Computed values

diamond cubic Si (space group Fd-3m), Al on Si's site next to interstitial Co, charge 0, spin 1, about C3v symmetry, nucleus: Si with 4 Si at 2.35 to 2.36 Å, 4.53 Å from the atom with the most spin, mean of 3 alike
functional: hybrid DFT (HSE06)
remark: the isotropic part lacks core polarization
²⁹Si a_iso: -3.62 MHz
²⁹Si anisotropic HFCC A_aniso (A∥ = A_iso + 2A_aniso): -0.42 MHz

alpha-quartz silica (space group No. 154), H–Ga complex (Hᵢ–Ga_Si), charge +1, spin 1/2, about C1 symmetry, nucleus: Si with 4 O at 1.60 to 1.64 Å, 3.86 Å from the atom with the most spin
functional: DD-PBE0 on HSE06 geometries
remark: HSE06, which gave the structure, may spread the hole too far; the isotropic part lacks core polarization
²⁹Si a_iso: 1.81 MHz
²⁹Si anisotropic HFCC A_aniso (A∥ = A_iso + 2A_aniso): -0.41 MHz